Computed values

Formula; Case; Method; Remark; C_Q (e²qQ/h) of ¹⁷O [MHz]; Asymmetry parameter η of the electric field gradient tensor
amorphous InGaZnO4 of low density (5.53 g/cm³); "O atom (bonded to 1 In, 1 Ga and 2 Zn; 3.79 Å from the defect) at interstitial H (charge -1; as a hydroxyl; nearest metals Ga at 2.3 Å, Zn at 2.4 Å, Zn at 2.7 Å, Ga at 2.8 Å and In at 2.9 Å)"; r2SCAN meta-GGA; "such values missed their lab check; a learned potential made the glass; metals trap two of the electrons, and in HSE06 such forms are almost never as stable as charge +1"; 2.63; 0.68